{"compound": "ZnF on the (0001) surface of ruthenium", "method": "r2SCAN+rVV10//rev-vdW-DF2", "remark": "the same calculation in rev-vdW-DF2 missed its lab check", "formation energy (against Zn(s), HF(g) and H2(g)) [eV]": -1.05}